Simulation summary

- LuAu2 (I4/mmm): r2SCAN meta-GGA average volume per atom 20 Å³ per atom
- hexagonal WSi2 (P6222): the study of doping limits (r²SCAN, against HSE06's band edges) EC − EF at the n-type doping limit 0.36 eV, EF − EV at the p-type doping limit -2.07 eV, lesser of the p-type doping limit above EV and the n-type doping limit below EC -2.07 eV